ZnMgGeSeBrCl3 [Pm], S-on-Cl substitution (S_Cl); the study of a defect (r²SCAN+rVV10, against HSE06's band edges, with one trapped carrier's self-interaction removed); formation energy of the defect with the Fermi level at mid-gap, under growth conditions that favour it 0.29 eV
Al2Eu3Si3O12 [Ia-3d]; r²SCAN; mass density 5.83 g/cm3; decomposition energy (negative if stable) 58 meV/atom; cohesive energy (E_coh) 6.27 eV/atom
PaLuO4 [I41/amd]; r²SCAN; modulus of rigidity (G) 90 GPa; tensile modulus 238 GPa
AgLi5O4 [Fddd]; r²SCAN; mass density 3.40 g/cm3; decomposition energy (negative if stable) -5 meV/atom; cohesive energy (E_coh) 3.82 eV/atom
CuLuI4 [Pc], Te-on-I substitution (Te_I); the study of a defect (r²SCAN+rVV10, against HSE06's band edges); formation energy of the defect with the Fermi level at mid-gap, under growth conditions that favour it 0.65 eV
Ba6Ga12O23(O2) [C2]; HSE; calculated bandgap 4.80 eV
SrCaS2O8 [P-1]; HSE; calculated minimum direct energy gap 8.01 eV; mass density 3.20 g/cm3; decomposition energy (negative if stable) 2 meV/atom
Al2NiCo3Fe2 [Pn-3m]; r²SCAN; net magnetization 1.36 μB per atom
Mg3W2TeO12 [P2/c]; HSE; mass density 6.40 g/cm3; decomposition energy (negative if stable) -8 meV/atom
Ti10O13 [C2/m]; r²SCAN+U; mass density 4.61 g/cm3; decomposition energy (negative if stable) 34 meV/atom
LuIr3Sn2 [Imma]; r²SCAN; cell volume per atom 19.6 Å³ per atom
SrO3 [Aea2]; r²SCAN; cell volume per atom 14.2 Å³ per atom
Li8Co8C32O31Se [R3m]; r²SCAN; mass density 1.79 g/cm3; cohesive energy (E_coh) 5.60 eV/atom
CaNa3Cs4SbTe3 [C2/m], (001) facet; HSE06, as a correction to r²SCAN+rVV10; ionization energy (HSE06) 2.41 eV; EA (HSE06, most stable surface) 0.15 eV
ZnV2TiC2 [P63/mmc], (0001) facet; r²SCAN; surface energy 1.80 J/m²
Pd2IrSb3 [Pnma], slab: large; RPBE; RPBE ΔE_ads(*H) -0.23 eV; DFT-RPBE ΔΔE_ads(H − S) 0.03 eV
ScNdSi [I4/mmm]; r²SCAN+rVV10 (remark: 4f moments left out); maximum local magnetic moment 0.25 μ_B; magnetisation μ0M 0.16 T; absolute spin polarisation at the Fermi level 43 %; energy of the lowest non-ferromagnetic order relative to the ferromagnetic state 13 meV per magnetic atom
Cu2PbO4 [P4/mnc]; r²SCAN+U; cell volume per atom 14.1 Å³ per atom
LiMgPdSn-type GaNiCoMn; r²SCAN; cell volume per atom 11.8 Å³ per atom
Cd2Cs2O3 [P21/c]; r²SCANh; net magnetization 0.00 μB per atom
perovskite BaZrS3 [Pnma]; r²SCAN+rVV10; bulk elastic modulus 79 GPa
Sn2Zr9C6Sb2 [P2/m]; r²SCAN; cell volume per atom 16.9 Å³ per atom
TaCo2SbO6 [P21]; r²SCAN+U+rVV10; maximum local magnetic moment 2.61 μ_B; magnetisation μ0M 0.00 T; energy of the lowest non-ferromagnetic order relative to the ferromagnetic state -2 meV per magnetic atom
Ir2Be2Zn [I4/mmm], (110) surface; r²SCAN (remark: on (110), C next to Be and Ir, H to Ir); r2SCAN energy of CH4 fragments coadsorbed on neighboring sites 0.00 eV